compound; space group; functional; cross-section at the first peak of the N K edge by the Bethe-Salpeter equation [Mb]
bromine nitrate (NO₃Br); P2₁/m; the Bethe-Salpeter equation for an X-ray absorption spectrum (on r2SCAN's bands); 7.213